Calculated properties

According to PBEsol, WMoAl10 [P312, no. 149] (+2.25% shear strain between [11-20] and [1-100]) has a density of states within about 0.4 eV of the Fermi level of 0.192 states/eV per atom and a shear stress of 2.040 GPa.
At the LDA level, AlB2P3 [P-6m2, no. 187] shows a density of states within about 0.4 eV of the Fermi level of 0.239 states/eV per atom.
According to PBEsol, TaW2MoS8 [Pmm2] (+1.6% uniaxial strain along [100]) has a density of states within about 0.4 eV of the Fermi level of 0.215 states/eV per atom.
At the rev-vdW-DF2 level, NiO [P4/nmm] shows a density of states within about 0.4 eV of the Fermi level of 0.862 states/eV per atom and a highest zone-centre vibration of the computed cell of 607.4 cm⁻¹.
At the PBEsol level, In3Al3N4As2 [P3m1, no. 156] (-1.5% biaxial strain in the (0001) plane) shows a density of states within about 0.4 eV of the Fermi level of 0.082 states/eV per atom, an energy relative to the unstrained cell of 4.618 meV/atom and a mean in-plane stress, positive in tension of -2.982 GPa.
According to r2SCAN, Fe2PtNi9 [P4/mmm, no. 123] (+3% biaxial strain in the (001) plane) has a density of states within about 0.4 eV of the Fermi level of 0.829 states/eV per atom, a spin polarisation near the Fermi level of -62.88 % and a largest spin moment on one atom of 3.130 μB.
According to PBE+D3(BJ), BiSbSe2 [P3m1, no. 156] (on the lattice of BiSbTe2) has a density of states within about 0.4 eV of the Fermi level of 0.159 states/eV per atom.
According to r2SCAN+rVV10, TaWS2Se2 [P3m1, no. 156] has a density of states within about 0.4 eV of the Fermi level of 0.319 states/eV per atom.
According to PBEsol, V2O5 [Pmm2, no. 25] has a density of states within about 0.4 eV of the Fermi level of 0.162 states/eV per atom.
At the SCAN level, Ti3V2Ge3 [P63/mcm, no. 193] (+0.8% uniaxial strain along [0001]) shows a density of states within about 0.4 eV of the Fermi level of 0.677 states/eV per atom.
At the PBEsol level, Ag2ZnSnTe4 [Aem2, no. 39] shows a density of states within about 0.4 eV of the Fermi level of 0.263 states/eV per atom and an energy relative to the I-4 order of 49.87 meV/atom.
According to r2SCAN, CuNiSe2 [P3m1, no. 156] has a density of states within about 0.4 eV of the Fermi level of 0.530 states/eV per atom.
At the PBE level, Si2CGe [P3m1, no. 156] (+1.5% biaxial strain in the (0001) plane) shows a density of states within about 0.4 eV of the Fermi level of 0.162 states/eV per atom and a mean in-plane stress, positive in tension of 3.218 GPa.
According to PBE, Mo3P [I-42m, no. 121] (+1% biaxial strain in the (001) plane, other dimensions held) has a density of states within about 0.4 eV of the Fermi level of 0.734 states/eV per atom, an energy relative to the unstrained cell of 4.818 meV/atom and a mean in-plane stress, positive in tension of 5.494 GPa.
At the r2SCAN+D3(BJ) level, MgAl2 [Cmmm] shows a density of states within about 0.4 eV of the Fermi level of 0.358 states/eV per atom.
According to PBE, LuVIn [Fmm2, no. 42] has a density of states within about 0.4 eV of the Fermi level of 0.672 states/eV per atom and a largest spin moment on one atom of 2.135 μB.
According to revTPSS, MoRu11 [R32, no. 155] has a density of states within about 0.4 eV of the Fermi level of 0.895 states/eV per atom.
At the rSCAN level, SnCd7S2Se6 [P4mm, no. 99] shows a density of states within about 0.4 eV of the Fermi level of 0.101 states/eV per atom.
According to LDA, Re2PtGa [Pmmm] (on the lattice of Mn2PtGa) has a density of states within about 0.4 eV of the Fermi level of 0.873 states/eV per atom.
At the PBE level, Fe3Ir6GeSi2 [P-3m1, no. 164] (on the lattice of Fe3Co6GeSi2) shows a density of states within about 0.4 eV of the Fermi level of 0.834 states/eV per atom, a spin polarisation near the Fermi level of -43.68 % and a largest spin moment on one atom of 2.489 μB.
At the r2SCAN level, CSi2 [P3m1] shows a density of states within about 0.4 eV of the Fermi level of 0.133 states/eV per atom.
According to PBEsol+U, WTi3O8 [Cm, no. 8] (-1.6% biaxial strain in the (001) plane) has a density of states within about 0.4 eV of the Fermi level of 0.198 states/eV per atom.
At the PBE level, NbW2MoS8 [Pmm2, no. 25] (+2% biaxial strain in the (010) plane) shows a density of states within about 0.4 eV of the Fermi level of 0.221 states/eV per atom.
According to PBE, HfZrW3Ti3Si8 [Pmm2] has a density of states within about 0.4 eV of the Fermi level of 0.547 states/eV per atom.